Calculated properties

[HSE06 hybrid DFT] KIn₄ (I4/mmm), relaxed using the r2SCAN functional: mean Fermi velocity = 11.2 ×10⁵ m/s
[LAK] BaCuBi (P63/mmc), r2SCAN structure (remark: without dispersion, so weakly bound layers or chains may lie too far apart; its Fermi surface is small, so slight doping could change this greatly; it has a gap, or nearly one, in some functional, so may be no metal): mean Fermi velocity = 3.14 ×10⁵ m/s